DFT results

Q: What does r²SCAN+rVV10 give for tetragonal Cs₂PdI₆ (space group I4/mmm, no. 139)?
A: The magnetic moment per atom is 0.0 μ_B/atom.

Q: What does r²SCAN+rVV10 give for tetragonal Li₅CaYbBi₃ (space group I4mm, no. 107)?
A: The shear modulus μ is 26.7 GPa and the modulus of elasticity is 64 GPa.

Task: estimate the DFT (r2SCAN) result for orthorhombic LiC₂N₃ (space group Cmc2₁, no. 36).
Answer: calculated minimum direct band gap 5.35 eV

Q: What does DFT (r2SCAN) give for AgNi2Cl7 (space group P-3)?
A: The crystal density is 3.26 g cm⁻³, the energy above the lowest-energy combination of other phases is 61 meV atom⁻¹ and the cohesive energy of the solid is 2.88 eV per atom.

Task: estimate the DFT (r2SCAN) result for LaAcNiO4 (space group I4mm).
Answer: E_f -3.0 eV per atom

Task: estimate the r²SCAN+rVV10 result for monoclinic As₂S₃ (space group Cm, no. 8).
Answer: crystal density 3.17 g cm⁻³, energy above the lowest-energy combination of other phases 33 meV atom⁻¹ and cohesive energy of the solid 3.21 eV per atom
Measurements on As2S3 (phase not stated) find a density of 3.43 g/cm³ (300 K) and a cohesive energy of 3.32 eV per atom (heats of formation).

Task: estimate the r²SCAN+U result for CoF3 (space group P21/c).
Answer: maximum local magnetic moment 3.10 Bohr magnetons, magnetization 0.00 T and energetic preference for ferromagnetism over the lowest-lying alternative ordering -142 meV per magnetic atom
Measurements on CoF3 (R-3c) find an ordered moment of 4.4 μB (for Co, 4.2 K).

Q: What does LDA against the same mixture give for Cs2Mn3Te4 (space group Ibam) (compare: mixture)?
A: The LDA energy relative to the mixture of competing phases is -61 meV atom⁻¹.